Calculated properties

Sn2TaNb5 (space group No. 115) by HSE06 (remark: doubtful: it includes the strain energy of another functional's geometry) => energy of formation -0.25 eV/atom
potassium hexafluoroosmate(V) (space group No. 148) by r2SCAN => largest spin moment on one atom 1.674 μB
AgLaBaS3 (space group No. 63) by r2SCAN+SOC (remark: doubtful: it includes the strain energy of another functional's geometry) => energy of formation -1.96 eV/atom
CaP2 (space group P21/m) by r2SCAN (remark: without LO-TO splitting) => top optical phonon 415 cm-1
carbon dioxide (space group No. 136) by LDA => lowest optical phonon at the zone centre (negative if imaginary) 125.7 cm⁻¹
Hg3Zn2STe4 (space group No. 8) by Stillinger-Weber (force field) => elastic Debye temperature 168.5 K
Nb2Cu (space group I4/mcm) by LDA (VWN) => density of states within about 0.2 eV of the Fermi level 0.914 states/eV per atom
Ir6TiHfSc4 (space group No. 12), ε_biax = +0.5% in the (100) plane by PET-OMat-S (machine-learned potential) (remark: without LO-TO splitting) => top optical phonon 278 cm-1